oxygen vacancy in amorphous mixed Ga–Zn oxide, metal ratio Ga:Zn = 2:1, mean over 9 sites with 3 Ga around the O site, Fermi level at the conduction band minimum, against ½O2
functional: HSE06
remark: a learned potential made the glass; not checked against measurements
defect formation energy, q = +2: 5.11 eV

Ti(C$_{6}$H$_{6}$) on the Si-terminated (111) surface of C54-phase TiSi$_{2}$
functional: r2SCAN+rVV10//rev-vdW-DF2
remark: the same calculation in rev-vdW-DF2 missed its lab check
formation energy with Ti(s), CH$_{4}$(g) and H$_{2}$(g) as reference states: 4.91 eV